Computed values

## LaRhAl (Pnma, No. 62)
DFT (r2SCAN) results
bulk modulus: 90 GPa

## KNa2MnS4 (I-42m, No. 121)
r2SCAN+rVV10 results
m*_DOS (electrons): 3.6 m₀
Nc at 300 K: 1.7e+20 cm^-3
E(next same-spin CB) − E(lowest CB): 0.08 eV
effective mass of holes: 3.5 m₀
m*_DOS,h: 4.8 m₀
hole effective density of states (Nv) at 300 K: 2.6e+20 cm^-3

## TiVB3 (Cmcm)
DFT (r2SCAN) results
bulk modulus: 272 GPa

## LaPd4In3 (R-3m, No. 166)
DFT (r2SCAN) results
mean atomic volume: 20.2 Å³/atom